Calculated properties

formula & case & functional & remark & free energy of activation ΔG_act (25 °C, max. rise from reactants or any prior minimum) [kJ mol⁻¹] & log10 of the pseudo-first-order Eyring rate constant per bond in s⁻¹ at 25 °C and 1 mol/L preassociated etchant \\
\hline
aqueous-phase oxidation of the germanium–silicon bond in Ge(SiH3)(OH)2-SiH3 (a model cluster for SiGe) using H2O2 as the oxidant along with HCl & multi-step oxidation pathway, 3 extra explicit waters, 1 mol L⁻¹ pre-associated etchant & ωB97M-V/SMD//B3LYP-D4 & this method missed its lab check; ωB97M-V's barriers for Ge and SiGe are far above those from measured etch rates & 80.5 & -1.3 \\